Calculated properties

| formula | space group | case | method | largest shift of a host atom [Å] |
|---|---|---|---|---|
| MgCd2S2Se | Cm, no. 8 | neutral interstitial magnesium (Mg_i), biaxial ε_∥ = -2.4%, (11-20) plane in the ordered lattice's basis, cell size 24 atoms | DFT-PBEsol | 1.737 |